Computed values

crystal, space group, method, formation energy per atom [eV/atom]
Pd2HoGe2, "I4/mmm, #139", r2SCAN, -0.82